- gas-phase reaction MoO2Cl → MoOCl + O: PBE0-D3(BJ) (remark: not checked against measurements) reaction enthalpy at 298 K 586.6 kJ/mol, reaction entropy at 298 K and 1 bar 142 J/(mol K)
- gas-phase reaction SiH3OCH(CH2N(CH3)2)(CH3) → CH3N(CH2)CH3 + SiH3OCHCH3: PBE0-D3(BJ) (remark: not checked against measurements) reaction enthalpy at 298 K 317.2 kJ/mol, reaction entropy at 298 K and 1 bar 227 J/(mol K)